According to DD-PBE0 on HSE06 geometries, the complex formed by barium incorporated on the hafnium sublattice and tantalum incorporated on the hafnium sublattice (Ba_Hf–Ta_Hf) in monoclinic HfO2 (charge -2, spin 1/2, about C1 symmetry, nucleus: Ba with 7 O at 2.36 to 2.59 Å, part of the defect, 3.35 Å from the atom with the most spin) (remark: the sign means little, as η is near 1) has a Ba-137 NQCC of -86.6 MHz.